| compound | system | method | remark | transition level above valence band of amorphous InGaZnO4 (+2/+1) [eV] |
|---|---|---|---|---|
| an O vacancy with added S near the interface of amorphous SiO2 on amorphous InGaZnO4 (model 2) | 1.2 Å into the amorphous InGaZnO4 from interface 1 | TASK | one site in one model; a metastable level in HSE06; its depth differs with its charge; the same calculation in HSE06 missed its lab check | 1.28 |